First-principles data

When SrNiZrS3 (Cmcm) is calculated with r2SCAN, the Re ε$_r$ at 633 nm wavelength is 7.8 and the imaginary dielectric function ε$_2$(633 nm) is 11. We ran r2SCAN on monoclinic Ag$_2$Au$_8$Ga (C2/m) and found that its Re ε$_r$ at 633 nm wavelength is -15 and its imaginary dielectric function ε$_2$(633 nm) is 6.6.